compound, symmetry, case, method, remark, result
γ-CuBr, -, biaxially strained by +1% in the (111) plane, PET-MAD-S 1.6 (machine-learned potential), -, strain energy 1.154 meV/atom; mean in-plane stress (negative in compression) 0.780 GPa
collapsed tetragonal LaFe2As2, -, -, MACE-MPA-0 (machine-learned potential), -, lowest zone-centre optic mode frequency (negative when imaginary) 92.31 1/cm
Ca2FeSbO6, P21/m, under 4.5 GPa, SevenNet-l3i5 (machine-learned potential), not the ground state, volume per atom 12 Å³ per atom
ordered Bi2S1.5Te1.5, -, "two-dimensional (2D) nanosheet, under an in-plane biaxial strain of +1.6%", DFT-PBEsol, -, average nearest-neighbor distance 2.855 Å; thickness between the outermost atoms 7.651 Å; shortest S–X distance (X in the first shell) 2.706 Å; maximum distance from S to its first-shell neighbors 3.192 Å
RuB4, Pnnm, -, DFT-PBE, -, density 5.811 g cm⁻³; average nearest-neighbor distance 1.803 Å; lattice constant a 4.757 Å; cell parameter along the b axis 5.539 Å; c-axis lattice parameter 3.130 Å; avg. NN distance at the Ru site (12 neighbors) 2.250 Å
GdYO2, R3m, -, revPBE, -, ⟨v_F⟩ 1.607 10⁵ m/s; highest spin magnetic moment among all atomic sites 6.772 μ_B
ordered Sn0.875Si0.125, P3m1, biaxially strained by +1.5% in the (10-10) plane, DFT-r2SCAN, -, volume per atom 34 Å³ per atom
ZnSnO2, P4mm, -, PBE+D3(BJ), doubtful, electron effective mass m* 0.32 m₀
ordered Mg0.5Zn0.5Cl2, I41/amd, -, DFT-PBE, -, formation enthalpy -1.1 eV per atom
GaTe, -, "two-dimensional (2D) nanosheet, under an in-plane biaxial strain of +0.8%", DFT-PBE, -, ionization energy 5.3 eV
AgCuAl2, P-3m1, -, PET-MAD-S 1.6 (machine-learned potential), -, volume per atom 17 Å³ per atom
Sr3ZrRuO7, I4mm, -, SevenNet-0 (machine-learned potential), without LO-TO splitting, maximum zone-center phonon frequency (no LO-TO splitting) 635 1/cm